{"formula": "an isolated pair of neutral Al and Sb atoms", "case": "lowest electronic state found, positive if the Sb end is positive", "xc": "scalar-relativistic r2SCAN", "permanent dipole moment (PDM) at R = 0.6 Å [D]": 0.30, "permanent dipole moment (PDM) at R = 0.7 Å [D]": -0.06, "permanent dipole moment (PDM) at R = 0.8 Å [D]": 0.01, "permanent dipole moment (PDM) at R = 0.9 Å [D]": -0.25, "permanent dipole moment (PDM) at R = 1 Å [D]": -0.51, "permanent dipole moment (PDM) at R = 1.1 Å [D]": -0.70}
{"formula": "gaseous Fe(allyl)2", "xc": "PBE0-D3(BJ)", "permanent dipole moment [D]": 0.64, "E(HOMO) [eV]": -5.85, "theoretical HOMO–LUMO gap [eV]": 4.95, "zero-point vibrational energy (ZPVE) [kJ/mol]": 368.1, "entropy at 298 K and standard pressure [J/(mol K)]": 365, "harmonic vibrational frequency of the most intense IR band [cm^-1]": 1537}
{"formula": "gaseous [BiI3]2", "xc": "PBE0-D3(BJ)", "permanent dipole moment [D]": 2.23, "E(HOMO) [eV]": -7.50, "theoretical HOMO–LUMO gap [eV]": 4.27, "zero-point vibrational energy (ZPVE) [kJ/mol]": 8.9, "entropy at 298 K and standard pressure [J/(mol K)]": 614, "harmonic vibrational frequency of the most intense IR band [cm^-1]": 166}
{"formula": "gaseous GeMe2(NH2)2", "xc": "PBE0-D3(BJ)", "permanent dipole moment [D]": 1.11, "E(HOMO) [eV]": -6.66, "theoretical HOMO–LUMO gap [eV]": 6.23, "zero-point vibrational energy (ZPVE) [kJ/mol]": 328.1, "entropy at 298 K and standard pressure [J/(mol K)]": 384, "harmonic vibrational frequency of the most intense IR band [cm^-1]": 531}
{"formula": "gaseous OsS3", "case": "name: osmium trisulfide", "xc": "ωB97M-V without VV10//ωB97X-D3(BJ)", "total dipole moment [D]": 0.00}
{"formula": "isolated system of one neutral calcium atom and one neutral lanthanum atom", "case": "μ < 0 if La is δ−, lowest-energy electronic solution found", "xc": "scalar-relativistic r2SCAN", "permanent dipole moment (PDM) at R = 0.6 Å [D]": -1.36, "permanent dipole moment (PDM) at R = 0.7 Å [D]": -1.75, "permanent dipole moment (PDM) at R = 0.8 Å [D]": 0.43, "permanent dipole moment (PDM) at R = 0.9 Å [D]": 2.13, "permanent dipole moment (PDM) at R = 1 Å [D]": 2.92, "permanent dipole moment (PDM) at R = 1.1 Å [D]": 2.92}
{"formula": "gaseous [CuCl]2", "xc": "PBE0-D3(BJ)", "permanent dipole moment [D]": 0.02, "E(HOMO) [eV]": -6.96, "theoretical HOMO–LUMO gap [eV]": 4.87, "zero-point vibrational energy (ZPVE) [kJ/mol]": 7.6, "entropy at 298 K and standard pressure [J/(mol K)]": 335, "harmonic vibrational frequency of the most intense IR band [cm^-1]": 313}
{"formula": "isolated system of one neutral magnesium atom and one neutral copper atom", "case": "μ < 0 if Cu is δ−, lowest-energy electronic solution found", "xc": "scalar-relativistic r2SCAN", "permanent dipole moment (PDM) at R = 1 Å [D]": -0.70, "permanent dipole moment (PDM) at R = 1.1 Å [D]": -0.39, "permanent dipole moment (PDM) at R = 1.2 Å [D]": -0.39, "permanent dipole moment (PDM) at R = 1.3 Å [D]": -0.36, "permanent dipole moment (PDM) at R = 1.4 Å [D]": -0.35, "permanent dipole moment (PDM) at R = 1.5 Å [D]": -0.35}
{"formula": "isolated system of one neutral hydrogen atom and one neutral chromium atom", "case": "μ < 0 if Cr is δ−, lowest-energy electronic solution found", "xc": "scalar-relativistic r2SCAN", "permanent dipole moment (PDM) at R = 0.25 Å [D]": 0.25, "permanent dipole moment (PDM) at R = 0.3 Å [D]": 0.32, "permanent dipole moment (PDM) at R = 0.35 Å [D]": 0.43, "permanent dipole moment (PDM) at R = 0.4 Å [D]": 0.55, "permanent dipole moment (PDM) at R = 0.45 Å [D]": 0.67, "permanent dipole moment (PDM) at R = 0.5 Å [D]": 0.76}
{"formula": "gaseous WPhCl5", "case": "name: pentachloro(phenyl)tungsten", "xc": "ωB97M-V without VV10//ωB97X-D3(BJ)", "total dipole moment [D]": 2.67}
{"formula": "gaseous MgCp(iBu)", "xc": "PBE0-D3(BJ)", "permanent dipole moment [D]": 0.30, "E(HOMO) [eV]": -6.39, "theoretical HOMO–LUMO gap [eV]": 6.04, "zero-point vibrational energy (ZPVE) [kJ/mol]": 535.2, "entropy at 298 K and standard pressure [J/(mol K)]": 441, "harmonic vibrational frequency of the most intense IR band [cm^-1]": 801}
{"formula": "gaseous ZrF4", "xc": "ωB97X-D3(BJ)", "permanent dipole moment [D]": 0.01}
{"formula": "an isolated pair of neutral Te and Pb atoms", "case": "lowest electronic state found, positive if the Pb end is positive", "xc": "scalar-relativistic r2SCAN", "permanent dipole moment (PDM) at R = 1.5 Å [D]": -0.86, "permanent dipole moment (PDM) at R = 1.6 Å [D]": -0.70, "permanent dipole moment (PDM) at R = 1.8 Å [D]": -0.22, "permanent dipole moment (PDM) at R = 2 Å [D]": 0.50, "permanent dipole moment (PDM) at R = 2.2 Å [D]": 1.39, "permanent dipole moment (PDM) at R = 2.4 Å [D]": 2.32}
{"formula": "gaseous TiI4", "xc": "PBE0-D3(BJ)", "permanent dipole moment [D]": 0.00, "E(HOMO) [eV]": -7.77, "theoretical HOMO–LUMO gap [eV]": 4.16, "zero-point vibrational energy (ZPVE) [kJ/mol]": 8.7, "entropy at 298 K and standard pressure [J/(mol K)]": 411, "harmonic vibrational frequency of the most intense IR band [cm^-1]": 335}
{"formula": "isolated system of one neutral technetium atom and one neutral indium atom", "case": "μ < 0 if In is δ−, lowest-energy electronic solution found", "xc": "scalar-relativistic r2SCAN", "permanent dipole moment (PDM) at R = 0.35 Å [D]": -0.83, "permanent dipole moment (PDM) at R = 0.4 Å [D]": -2.25, "permanent dipole moment (PDM) at R = 0.45 Å [D]": -2.98, "permanent dipole moment (PDM) at R = 0.5 Å [D]": -3.23, "permanent dipole moment (PDM) at R = 0.6 Å [D]": -4.81, "permanent dipole moment (PDM) at R = 0.7 Å [D]": -4.81}
{"formula": "isolated system of one neutral indium atom and one neutral lanthanum atom", "case": "μ < 0 if La is δ−, lowest-energy electronic solution found", "xc": "scalar-relativistic r2SCAN", "permanent dipole moment (PDM) at R = 0.8 Å [D]": -1.47, "permanent dipole moment (PDM) at R = 0.9 Å [D]": -0.03, "permanent dipole moment (PDM) at R = 1 Å [D]": 1.66, "permanent dipole moment (PDM) at R = 1.1 Å [D]": 3.52, "permanent dipole moment (PDM) at R = 1.2 Å [D]": 4.96, "permanent dipole moment (PDM) at R = 1.3 Å [D]": 6.00}